First-principles data

When RuCl₂(CO)₃ on Ru(0001) with 10.1 preadsorbed O atoms per nm² (periodic surface cell of 1.59 square nanometres) is calculated with rev-vdW-DF2, the q_Bader(ads) is 0.20 e, the adsorption-induced work function change is -1.05 eV and the upper end of the adsorbate's harmonic vibrational spectrum is 2109 1/cm.